Computed values

According to r2SCAN meta-GGA, an extra Ir atom in densified amorphous SiO2 (charge -1, mean over cells' lowest sites) (remark: this method missed its lab check; the glass is a bond-switching model) has a first-neighbour distance of the Ir atom of 1.94 Å.
At the DFT (PBEsol) level, substitutional Ir on the Nb site at the 1/2⟨111⟩ screw dislocation in cubic Nb (niobium metal) (Im-3m, no. 229) (b = 1/2⟨111⟩, ξ ∥ ⟨111⟩, defect repeated periodically every 8.5 Å along the line) shows a nearest-neighbor distance of Ir in the bulk of 2.80 Å and a Löwdin atomic charge on Ir (bulk) of 0.27 e.